Calculated properties

r²SCAN run on Cu7Ag in P4/mmm finished: G = 47.7 GPa, Young's modulus = 130 GPa, transverse contraction ratio = 0.36, crystallographic density D_x = 9.39 g/cm3, bulk modulus under hydrostatic loading = 151 GPa, A_U = 2.4
r²SCAN run on FePd4Ag in Pmmm finished: magnetic moment = 0.7 μB/atom
r²SCAN run on YNb2Mn9 in C2/m finished: largest spin magnetic moment in an atom-centered sphere = 3.54 μ_B
r²SCAN run on Y3Sc2Mg2 in Cmmm finished: average atomic basin volume of yttrium from Bader analysis = 25.8 Å^3, average atomic basin volume of scandium from Bader analysis = 27.7 Å^3, average atomic basin volume of magnesium from Bader analysis = 30.2 Å^3
r2SCAN+U run on Sr2CoGaO5 in Cmc21 finished: electron density-of-states effective mass = 20 m_e, N_C (300 K) = 2.2e+21 cm^-3, splitting between the lowest CB and the next like-spin CB = 0.00 eV, hole mass = 5.5 m_e, hole density-of-states effective mass = 7.8 m_e, N_v at 300 K = 5.5e+20 cm^-3
r2SCAN+U+rVV10 run on CoU2F10·8H2O in P21/c finished: E above hull = 0.0 meV per atom, crystallographic density D_x = 4.31 g/cm3, ΔE_f with SOC = -2.002 eV per atom; vs experimental value: density = 4.16 g/cm³ (monoclinic)
r2SCAN shifted to the HSE06 gap run on CuSe2O5 (copper diselenite) in P21/c finished: RI (λ = 589 nm, ⊥ ab plane) = 1.89, refractive index at 589 nm for light polarized along a = 1.96, n (E ∥ b, λ = 589 nm) = 1.98
r²SCAN run on Sr4Cu in Pm-3m finished: formation energy from the elements = 0.0 eV per atom
r²SCAN run on olivine-type LiInGeO4 finished: magnitude of C_Q(In) = 111 MHz, In NQR frequency ν_NQR (highest line) = 17.8 MHz, electric field gradient V_zz at Ge = -6.51 ×10²¹ V/m², asymmetry parameter η of the Ge EFG tensor = 0.85, magnitude of C_Q(Ge) = 30.8 MHz, Ge NQR frequency ν_NQR (highest line) = 4.82 MHz
r²SCAN run on ScAg2Bi in P4/mmm finished: density of states at the Fermi energy including spin-orbit interaction = 0.28 per eV per atom
r²SCAN run on Na6OBr4 in R-3c finished: electron density-of-states effective mass = 0.35 m_e, N_C (300 K) = 5.2e+18 cm^-3, energy separation between the two lowest conduction bands = 2.11 eV, hole mass = 2.4 m_e, hole density-of-states effective mass = 9.7 m_e, N_v at 300 K = 7.6e+20 cm^-3
r²SCAN run on LiTlTcF6 in P-31c finished: separation of the two highest valence bands in the VBM spin channel = 0.01 eV